Calculated properties

amorphous InGaZnO4 of low density (4.75 g/cm³), In atom (with a share of the trapped electrons; neighbours O at 2.14, 2.19, 2.19 and 2.36 Å; nearest metal Ga at 2.74 Å; 3.66 Å from the defect) at interstitial H (charge -1; as a hydroxyl; nearest metals In at 2.7 Å, In at 2.8 Å, In at 2.8 Å, Ga at 2.8 Å and Ga at 2.9 Å)
functional: HSE06 ΔSCF on r2SCAN geometries
remark: not checked against measurements; a learned potential made the glass; it may ionize in a larger cell; metals trap two of the electrons, and in HSE06 such forms are almost never as stable as charge +1; includes a lasting rearrangement of the glass; without the cell's charged background, about 0.2 eV higher per unit of positive charge
core-level In 3d binding-energy shift (relative to its element's mean in the defect-free film): -0.58 eV